r2SCAN + Landauer transport predicts that O at the Σ = 9 (114)[1-10] symmetric tilt grain boundary in fcc Rh (interstitial dopant, areal concentration 3.26×10¹⁸ m⁻²) (remark: this method missed its lab check on pure metals' clean boundaries; may not be converged) has a solute-induced increase in specific grain boundary resistance of 0.161 fΩ m², a resistance–area product (RA) of 0.570 fΩ m², a mean electron reflection probability of 57.5 % and an area-normalised Landauer conductance, G/A of 1.008 ×10¹⁵ S/m².

r2SCAN + Landauer transport predicts that Si at the interface of a Σ13 (431)[-111] symmetric tilt bicrystal of fcc Cu (substitutional solute on the Cu site, 3.07 atoms nm⁻²) (remark: this method missed its lab check on pure metals' clean boundaries; may not be converged) has a solute-induced increase in specific grain boundary resistance of 0.158 fΩ m², a resistance–area product (RA) of 0.300 fΩ m², a mean electron reflection probability of 25.7 % and an area-normalised Landauer conductance, G/A of 0.8582 ×10¹⁵ S/m².

PBEsol + Landauer transport predicts that the Si-doped Σ7 (321)[-111] symmetric tilt grain boundary of bcc W (substitutional solute on the W site, 2.66 atoms nm⁻²) (remark: the same calculation in r2SCAN missed its lab check on pure metals' clean boundaries; may not be converged) has a solute-induced increase in specific grain boundary resistance of 0.43 fΩ m², a resistance–area product (RA) of 1.53 fΩ m², a mean electron reflection probability of 58.3 % and an area-normalised Landauer conductance, G/A of 0.3809 ×10¹⁵ S/m².

LAK + Landauer transport predicts that the Zn-doped Σ3 (111)[1-10] coherent twin grain boundary of fcc Ir (substitutional solute on the Ir site, 5.21 atoms nm⁻²) (remark: the same calculation in r2SCAN missed its lab check on pure metals' clean boundaries; may not be converged) has a solute-induced increase in specific grain boundary resistance of 0.534 fΩ m², a resistance–area product (RA) of 0.634 fΩ m², a mean electron reflection probability of 54.1 % and an area-normalised Landauer conductance, G/A of 0.8536 ×10¹⁵ S/m².